formula; system; functional; remark; result
TiN(001)–amorphous HfO₂–TiN(001) junction with O added at an areal density of 5.2 nm⁻²; "Ti atom (bonded to 5 N at 2.05 to 2.13 Å; 2.2 Å from the defect's centre; 2.0 Å into the electrode from the electrode's outer plane) at an N vacancy (4.3 Å into the electrode from the electrode's outer plane) in a stack"; PBEsol ΔSCF on r2SCAN geometries; "atoms' shifts narrowly missed their lab check; one small model of the interface; the stack has a lower, rebuilt form; includes a wider rearrangement of the stack"; "ΔE_B(Ti 2p) relative to the same atom in the defect-free system -0.45 eV; ΔE_B^initial(Ti 2p) vs. the same atom without the defect -0.38 eV; contribution of final-state screening to the titanium 2p XPS shift compared with the same atom without the defect -0.07 eV"
anatase TiO₂; F_O-V_Ti complex, charge -3, atom: Ti with 5 O at 1.81 to 2.15 Å and 1 F at 1.97 Å, 2.0 Å from the defect; r2SCAN ΔSCF; such values missed their lab check, which had only other elements; "Ti 2p core-level shift relative to the perfect crystal -0.31 eV; initial-state term of ΔE_B(Ti 2p) (defective minus perfect crystal) -0.45 eV; core-hole screening component of the titanium 2p XPS chemical shift vs. the defect-free crystal 0.14 eV"